Calculated properties

the AgSi₁₅C₁₆ (0 0 1) surface (Cm) was studied in r²SCAN, where its surface energy equals 2.25 J/m2.

Within r²SCAN, the (221) surface of Ti3Pd (Pm-3n) is found to have a surface energy of 2.12 J/m2.

the thallium cadmium trichloride (1 0 2) surface (Pnma) was studied in r2SCAN+rVV10, where its surface energy equals 0.27 J/m2.

Within r²SCAN, the Sr₂Bi₃ (1 0 1) surface (Pnna) is found to have a surface energy of 0.40 J/m2.

Within r2SCAN+rVV10, the Co₂SbSe (101̄1) surface (P6̄m2) is found to have a surface energy of 0.85 J/m2.

Within GGA-PBEsol, the (10-12) surface of TmCuPb (P63mc) (another cut) is found to have a surface energy of 1.23 J/m2.

Within r²SCAN, the Ti₃Al₂O (2 2 1) surface (P4₁32) is found to have a surface energy of 2.01 J/m2.

The (112) surface of Cu2SBr (I-42d) was studied in r2SCAN+rVV10, where its surface energy equals 0.50 J/m2.

The (20-21) surface of CaMg2As2 (P-3m1) was studied in r2SCAN+rVV10, where its surface energy equals 0.92 J/m2.

Within r²SCAN, the Ba₃O₂ (3 1 0) surface (I4₁md) (remark: perhaps lowered by a distortion) is found to have a surface energy of 0.27 J/m2.

Within r²SCAN, the ScRhO₃ (1 1 1) surface (Pnma) (remark: may be polar) is found to have a surface energy of 1.88 J/m2.

Within r²SCAN, the PbMg₁₆Cd₇Te₈Se₁₆ (0 1 0) surface (Pm) is found to have a surface energy of 0.29 J/m2.

Within r²SCAN, the dipotassium disilicate (1 0 1̄) surface (C2/c) is found to have a surface energy of 0.54 J/m2.

the TaWB (1 3 1) surface (Cmcm) was studied in r²SCAN, where its surface energy equals 3.18 J/m2.

Within r2SCAN+rVV10, the NaRh₄As₁₂ (1 1 0) surface (Im3̄) is found to have a surface energy of 1.27 J/m2.

Within r²SCAN, the Hf₃ZrN₂ (0 1 1) surface (Pm) is found to have a surface energy of 2.68 J/m2.

the TaNbAl₆ (0 0 1) surface (P4/mmm) was studied in r²SCAN, where its surface energy equals 2.21 J/m2.

The (001) surface of Fe7In(PO4)8 (P1) was studied in r2SCAN+U, where its surface energy equals 0.62 J/m2.

the Be₂Sn₂AsP₃ (1 0 0) surface (C2) was studied in r²SCAN, where its surface energy equals 0.99 J/m2.

The (105) surface of AgCdGaSe3 (I-42d) was studied in r²SCAN, where its surface energy equals 0.37 J/m2.

Within r²SCAN, the (332) surface of Zr4CuP (P4/mcc) is found to have a surface energy of 1.83 J/m2.

Within r²SCAN, the Mo₂AlGe₃ (1 0 0) surface (P1) is found to have a surface energy of 1.85 J/m2.

the AgZnGaSe₃ (1 0 0) surface (Cm) was studied in r2SCAN+rVV10 (remark: may be polar), where its surface energy equals 0.62 J/m2.

Within r²SCAN, the (01-12) surface of TiV8W3 (P3m1) is found to have a surface energy of 3.06 J/m2.